Computed values

formula  case  theory  remark  Zr 3d5/2 core-level binding energy (CLBE, from the surface's pre-adsorption vacuum level, aligned to one measured peak) [eV]
hydroxylated monoclinic ZrO2(-111), with 4.5 bridging OH per nm²  surface Zr atom (bonded to 6 O, and to O of the adsorbate; 1.7 Å below the adsorbate-free surface's top heavy atom) beside intact adsorbed BuOH, coverage 0.75 per nm²  HSE06 ΔSCF on r2SCAN+rVV10 geometries  its lab check passed, but had no case like this; its calibration, in a metal, may not carry over; a bond of the surface opens; less sure for a transition metal in a compound  186.18